{"compound": "MgPd5As2 (magnesium palladium arsenide)", "space_group": "C2/m", "method": "r2SCAN", "reflectance (450 nm) [%]": 48, "reflectance (550 nm) [%]": 54, "reflectance (633 nm) [%]": 56, "reflectance (650 nm) [%]": 57}
{"compound": "Ta11O2", "space_group": "P1", "method": "r2SCAN", "mean Bader charge (Ta) [e]": 0.26, "mean Bader charge (O) [e]": -1.44}
{"compound": "TaRuRhPd intermetallic", "space_group": "Pmmm", "method": "r2SCAN", "remark": "metallic, and in good metals electrons carry most of the heat", "bulk over shear modulus": 1.87, "longitudinal sound speed [km/s]": 5.80, "transverse sound speed [km/s]": 3.24, "mean sound speed [km/s]": 3.61, "Debye temperature [K]": 439, "minimum lattice thermal conductivity [W/(m K)]": 1.1}
{"compound": "ZrNb2Al4 intermetallic", "space_group": "I4/mmm", "method": "r2SCAN", "permittivity at 633 nm (ε1)": 3.6, "permittivity at 633 nm (ε2)": 18}
{"compound": "ordered CuI0.5Cl1.5", "space_group": "Pm", "method": "r²SCAN+U+rVV10", "energy above hull [meV/atom]": 36, "density [g/cm³]": 4.15, "formation energy with spin-orbit coupling [eV/atom]": -0.593}
{"compound": "Cs2KMn(CN)6", "space_group": "P21/c", "method": "r2SCAN", "distance to the next valence band of its spin [eV]": 0.00, "distance to the valence top of the other spin [eV]": 1.12}
{"compound": "Li2(SH)(SeH)", "space_group": "Pmc21", "method": "r2SCAN", "hole mass (along a) [m_e]": 0.52, "hole mass (along b) [m_e]": 1.7, "hole mass (along c) [m_e]": 2.3}
{"compound": "V2O3F3", "space_group": "P1", "method": "r²SCAN+U", "nearest neighbours (V–O) [Å]": 1.60, "nearest neighbours (V–F) [Å]": 1.85}